Calculated properties

a search for surface states (r2SCAN) run on Ba3In2O5F2 (#139) finished: computed extent of unoccupied surface states into the band gap = 0.00 eV, computed intrusion of filled surface bands into the bulk gap = 0.00 eV, computed total extent of surface states into the band gap = 0.00 eV
r2SCAN run on Pt4Ag (R-3m), (01-12) surface finished: surface energy γ = 1.61 J/m2
r2SCAN run on Ti4PdCu (#65), (1 3 1) surface plane finished: surface energy γ = 1.95 J/m2
HSE06 with spin-orbit coupling where it matters, at 300 K run on CuMgInTe3 (#20), carriers: holes finished: valence-band DOS effective mass md* from HSE06 = 0.70 m₀
a hydrogen-like model (on r2SCAN's band mass) run on Ca7SnN6 (#72), Nb on the Sn site (remark: a hydrogen-like estimate) finished: depth of the donor charge transition level from the CBM = 0.01 eV, ionisation energy of the defect's deepest level with respect to the closer band edge = 0.01 eV
r2SCAN+rVV10 run on HgAu2GeTe3S (Cm) finished: E_f = -0.04 eV/atom
r2SCAN+rVV10 run on stannic selenide (#122) finished: elastic shear modulus = 11 GPa, modulus of elasticity = 28 GPa
RPBE run on AgSn2As3 (Cc), (13-1) surface finished: surface energy γ = 0.37 J/m2
r2SCAN run on Sm2Fe4Co13 (R3m) finished: average volume per atom = 13.1 A^3/atom
r2SCAN run on CaWF6 (R-3) finished: average volume per atom = 16.9 A^3/atom
r2SCAN run on Ba3Sn2 (#148) (remark: the magnetic order is undecided) finished: maximum local magnetic moment = 0.03 μB, saturation magnetization = 0.01 T, magnitude of the spin polarization at the Fermi level = 8 %
PBEsol run on Hf6BeSb2 (P-62m) finished: E_surf for the lowest-energy termination of the most easily formed face = 1.48 J/m2, work function of the most stable termination of the lowest-energy surface = 4.08 eV
r2SCAN run on Mg5TeS4 (#139) finished: elastic shear modulus = 48 GPa, modulus of elasticity = 117 GPa
HSE06 run on Mg3Te2Se (#9) finished: computed min. direct gap = 3.20 eV, computed band-gap energy (incl. SOC) = 2.98 eV
r2SCAN run on YPd2O4 (I41/a), (211) surface (remark: on (211), with the saddle 0.61 eV below the gas) finished: r2SCAN activation energy for H2 dissociation from the gas phase = 0 eV
PBEsol run on HfZrC2 (#123) finished: E_f = -0.96 eV/atom
a learned potential, on a structure that the potential relaxed and DFT didn't run on iridium diboride (#12) finished: equilibrium volume V0 from ML force field relaxation only (no DFT relaxation) = 9.27 A^3/atom, MLIP formation energy (MLIP-relaxed structure, no DFT relaxation) = -0.063 eV/atom, ML-potential decomposition energy (negative if stable, structure relaxed by the potential and not by DFT) = 78 meV/atom
r2SCAN run on La2ZnO4 (#138), (1 1 3) surface plane finished: surface energy γ = 0.93 J/m2
r2SCAN run on LiCa7(O2)8 (#1), (1 0 0) surface plane finished: surface energy γ = 0.52 J/m2
HSE06 run on Ag2CrO4 (Pnma) finished: E_f = -0.90 eV/atom; vs expt.: formation enthalpy -721.3 kJ/mol (orthorhombic, 298 K)
r2SCAN run on YPdAg (#62) finished: average volume per atom = 20.6 A^3/atom
r2SCAN+rVV10 run on SrInSnH (#156) finished: computed bandgap energy = 0.66 eV
r2SCAN+rVV10 run on Bi2TiO5 (#36) finished: net magnetization = 0.00 μB/atom
HSE06 run on Tl2TiO3 (#62) finished: computed bandgap energy = 2.82 eV